Ti2Ni3Cu3 (R32) by DFT (PBEsol) → ΔEf -0.3 eV per atom